{"compound": "Mg-doped wurtzite ZnO with Mg on 50% of cation sites", "system": "(0001) film, in-plane biaxial strain 0%, a single quasi-random Zn24Mg24O48 configuration", "method": "LDA", "remark": "not checked against measurements", "electromechanical coupling coefficient k_t² [%]": 15.5}